Formula  Symmetry  Theory  Result
CaNi$_2$TeO$_6$  No. 146  r2SCAN+U  rms vibrational amplitude of calcium along a single axis at T = 0 K 0.045 Å; rms vibrational amplitude of nickel along a single axis at T = 0 K 0.040 Å; rms vibrational amplitude of tellurium along a single axis at T = 0 K 0.028 Å; rms vibrational amplitude of oxygen along a single axis at T = 0 K 0.054 Å
GdCuO$_3$  No. 62  r²SCAN  rms vibrational amplitude of gadolinium along a single axis at T = 0 K 0.031 Å; rms vibrational amplitude of copper along a single axis at T = 0 K 0.037 Å; rms vibrational amplitude of oxygen along a single axis at T = 0 K 0.055 Å
MgAgSb  F-43m  r2SCAN+rVV10  rms vibrational amplitude of magnesium along a single axis at T = 0 K 0.067 Å; rms vibrational amplitude of silver along a single axis at T = 0 K 0.046 Å; rms vibrational amplitude of antimony along a single axis at T = 0 K 0.041 Å
NiAuF$_6$  No. 148  r2SCAN+U  rms vibrational amplitude of nickel along a single axis at T = 0 K 0.041 Å; rms vibrational amplitude of gold along a single axis at T = 0 K 0.030 Å; rms vibrational amplitude of fluorine along a single axis at T = 0 K 0.064 Å
Zr$_3$GaO  No. 63  r²SCAN  rms vibrational amplitude of zirconium along a single axis at T = 0 K 0.035 Å; rms vibrational amplitude of gallium along a single axis at T = 0 K 0.039 Å; rms vibrational amplitude of oxygen along a single axis at T = 0 K 0.054 Å
K$_2$B$_6$H$_6$  No. 225  r²SCAN  rms vibrational amplitude of potassium along a single axis at T = 0 K 0.068 Å; rms vibrational amplitude of boron along a single axis at T = 0 K 0.074 Å; rms vibrational amplitude of hydrogen along a single axis at T = 0 K 0.155 Å
B2 ScMg  -  r²SCAN  rms vibrational amplitude of scandium along a single axis at T = 0 K 0.054 Å; rms vibrational amplitude of magnesium along a single axis at T = 0 K 0.061 Å
NaAsS$_2$  No. 14  r²SCAN  rms vibrational amplitude of sodium along a single axis at T = 0 K 0.076 Å; rms vibrational amplitude of arsenic along a single axis at T = 0 K 0.049 Å; rms vibrational amplitude of sulfur along a single axis at T = 0 K 0.060 Å
SrRhGe$_3$  No. 107  r²SCAN  rms vibrational amplitude of strontium along a single axis at T = 0 K 0.042 Å; rms vibrational amplitude of rhodium along a single axis at T = 0 K 0.035 Å; rms vibrational amplitude of germanium along a single axis at T = 0 K 0.044 Å
RbLiSO$_4$  No. 14  r²SCAN  rms vibrational amplitude of rubidium along a single axis at T = 0 K 0.054 Å; rms vibrational amplitude of lithium along a single axis at T = 0 K 0.082 Å; rms vibrational amplitude of sulfur along a single axis at T = 0 K 0.047 Å; rms vibrational amplitude of oxygen along a single axis at T = 0 K 0.072 Å
chalcopyrite-ordered InGaAs$_2$  -  r2SCAN+rVV10  rms vibrational amplitude of indium along a single axis at T = 0 K 0.041 Å; rms vibrational amplitude of gallium along a single axis at T = 0 K 0.044 Å; rms vibrational amplitude of arsenic along a single axis at T = 0 K 0.041 Å
γ-ZrH  -  r²SCAN  rms vibrational amplitude of zirconium along a single axis at T = 0 K 0.038 Å; rms vibrational amplitude of hydrogen along a single axis at T = 0 K 0.119 Å
SiTe$_2$  No. 72  r2SCAN+rVV10  rms vibrational amplitude of silicon along a single axis at T = 0 K 0.054 Å; rms vibrational amplitude of tellurium along a single axis at T = 0 K 0.048 Å
Cr$_5$B$_3$  No. 140  r²SCAN  rms vibrational amplitude of chromium along a single axis at T = 0 K 0.036 Å; rms vibrational amplitude of boron along a single axis at T = 0 K 0.053 Å
AgCd$_2$GaTe$_4$  No. 121  r2SCAN+rVV10  rms vibrational amplitude of silver along a single axis at T = 0 K 0.054 Å; rms vibrational amplitude of cadmium along a single axis at T = 0 K 0.049 Å; rms vibrational amplitude of gallium along a single axis at T = 0 K 0.047 Å; rms vibrational amplitude of tellurium along a single axis at T = 0 K 0.042 Å
Fe$_4$TeSe$_3$  No. 38  r2SCAN+rVV10  rms vibrational amplitude of iron along a single axis at T = 0 K 0.047 Å; rms vibrational amplitude of tellurium along a single axis at T = 0 K 0.040 Å; rms vibrational amplitude of selenium along a single axis at T = 0 K 0.045 Å
Fe$_3$Co$_4$Al  No. 123  r²SCAN  rms vibrational amplitude of iron along a single axis at T = 0 K 0.037 Å; rms vibrational amplitude of cobalt along a single axis at T = 0 K 0.037 Å; rms vibrational amplitude of aluminum along a single axis at T = 0 K 0.046 Å
A15 Nb$_3$Rh  -  r²SCAN  rms vibrational amplitude of niobium along a single axis at T = 0 K 0.035 Å; rms vibrational amplitude of rhodium along a single axis at T = 0 K 0.035 Å
Li$_5$TaO$_5$  No. 15  r²SCAN  rms vibrational amplitude of lithium along a single axis at T = 0 K 0.082 Å; rms vibrational amplitude of tantalum along a single axis at T = 0 K 0.028 Å; rms vibrational amplitude of oxygen along a single axis at T = 0 K 0.059 Å
Hf$_8$C$_5$N$_3$  No. 166  r²SCAN  rms vibrational amplitude of hafnium along a single axis at T = 0 K 0.026 Å; rms vibrational amplitude of carbon along a single axis at T = 0 K 0.050 Å; rms vibrational amplitude of nitrogen along a single axis at T = 0 K 0.051 Å
TlNdMo2O8  P4/nnc  r²SCAN  rms vibrational amplitude of thallium along a single axis at T = 0 K 0.048 Å; rms vibrational amplitude of neodymium along a single axis at T = 0 K 0.033 Å; rms vibrational amplitude of molybdenum along a single axis at T = 0 K 0.036 Å; rms vibrational amplitude of oxygen along a single axis at T = 0 K 0.064 Å
As$_2$SeS$_2$  No. 14  r2SCAN+rVV10  rms vibrational amplitude of arsenic along a single axis at T = 0 K 0.047 Å; rms vibrational amplitude of selenium along a single axis at T = 0 K 0.048 Å; rms vibrational amplitude of sulfur along a single axis at T = 0 K 0.060 Å
defect chalcopyrite CdAl$_2$S$_4$  No. 82  r²SCAN  rms vibrational amplitude of cadmium along a single axis at T = 0 K 0.046 Å; rms vibrational amplitude of aluminum along a single axis at T = 0 K 0.052 Å; rms vibrational amplitude of sulfur along a single axis at T = 0 K 0.053 Å
Y$_2$Se$_3$  No. 70  r2SCAN+rVV10  rms vibrational amplitude of yttrium along a single axis at T = 0 K 0.041 Å; rms vibrational amplitude of selenium along a single axis at T = 0 K 0.043 Å